Computed values

Q: What does r2SCAN give for Mn2ZnC (space group P63/mmc, #194)?
A: The volume-normalized absorption cross section of a small nanosphere in water (400–700 nm) is 15 μm²/μm³ and the volume-normalized absorption cross section of a small nanosphere in water (700–1350 nm) is 5.5 μm²/μm³.